First-principles data

CMn2 (P-3m1) was studied in MS0, where its computed band-gap energy equals 0.00 eV.